Computed values

compound; symmetry; functional; Pd 4d projected DOS at the Fermi level (states/eV per Pd atom); In 5s projected DOS at the Fermi level (states/eV per In atom); In 5p projected DOS at the Fermi level (states/eV per In atom); Bi 6s projected DOS at the Fermi level (states/eV per Bi atom); Bi 6p projected DOS at the Fermi level (states/eV per Bi atom)
Pd2InBi; #57; r²SCAN; 0.21; 0.083; 0.38; 0.052; 0.51